Simulation summary

Task: estimate the r²SCAN on r²SCAN+rVV10 geometries result for an O atom (in a molecule with no bond to the surface; bonded to C and Si; accepting an H bond from O; one of 3 alike) of intact adsorbed Si(nPr)(OMe)3 on OH-terminated α-cristobalite SiO2(101) bearing 4.9 single Si–OH groups per square nanometer (coverage 0.61 per nm²).
Answer: net Bader charge of the oxygen atom in the ground state -1.39 e, QTAIM charge of O in the presence of the core hole, including the hole's charge -0.79 e, adsorbate's uptake of Bader electrons in response to core ionisation (overstates the charge transfer) 0.08 and highest minus lowest initial-state O 1s core-level shift (CLS) among like atoms 0.21 eV